Computed values

At the PET-OMat-S (machine-learned potential) level, Sc<sub>2</sub>GaP [Cmcm] shows a lowest optical phonon at the zone centre (negative if imaginary) of 77.36 cm⁻¹.

According to DFT (r2SCAN), BaCaSnO4 [Cmcm] has a lowest optical phonon at the zone centre (negative if imaginary) of -157.9 cm⁻¹.

According to DFT (PBEsol), LaLuO<sub>3</sub> (lanthanum lutetium oxide) [P3m1] (at 12 GPa) has a computed smallest direct gap of 4.325 eV. Measurements on LaLuO3 (perovskite, Pnma) at ambient pressure find an optical gap of 5.6 eV.

According to DFT (PBEsol), BaAl<sub>2</sub>Sn<sub>3</sub> [P6/mmm] (on the lattice of BaGa2Sn3) (remark: doubtful) has a density of states within about 0.2 eV of the Fermi level of 0.488 states/eV per atom.

At the DD-r2SCANH level, Tl<sub>2</sub>PtBr<sub>5</sub>Cl [I4mm] shows a computed smallest direct gap of 2.760 eV.

According to MACE-MPA-0 (machine-learned potential), Ca<sub>4</sub>AuGa [P4/mmm] has a formation energy of -0.45 eV per atom.

At the WC level, LaAu<sub>2</sub>Zn<sub>2</sub>B [P4/mmm] (on the lattice of LaRh2Zn2B) shows a computed band gap of 0.00 eV.

According to DFT (r2SCAN), WCo<sub>2</sub>Cu [I4/mmm] has a lowest optical phonon at the zone centre (negative if imaginary) of 149.4 cm⁻¹.